First-principles data

bare Ru(0001), surface Ru atom (bonded to 9 Ru, and to O and C of the adsorbate; level with the adsorbate-free surface's top heavy atom; one of 2 alike) beside reacted tricarbonyl(1,3-cyclohexadiene)ruthenium (split into C8H8O2Ru (on Ru) and CO (on Ru)), coverage 0.99 per nm²
functional: r2SCAN ΔSCF on r2SCAN+rVV10 geometries
remark: its lab check passed, but had no case like this; other products may be lower
ruthenium 3d5/2 electron binding energy below the Fermi level after calibration against a single experimental peak: 279.82 eV
E_B(Ru 3d5/2) − E_B(substrate Ru 3d5/2): -0.18 eV
Ru 3d5/2 CLS in the initial-state approximation, relative to the substrate peak: -0.12 eV
Ru 3d5/2 core-level shift from the substrate line (final-state part only): -0.06 eV

clean RuAl(110), surface Ru atom (bonded to 6 Al and 4 Ru, and to C of the adsorbate; 0.1 Å above the adsorbate-free surface's top heavy atom; one of 2 alike) beside intact adsorbed CoCp(CO)2, at a coverage of 1.00/nm²
functional: PBEsol ΔSCF on r2SCAN+rVV10 geometries
remark: its lab check passed, but had no case like this; its calibration, in a metal, may not carry over
ruthenium 3d5/2 electron binding energy below the Fermi level after calibration against a single experimental peak: 279.10 eV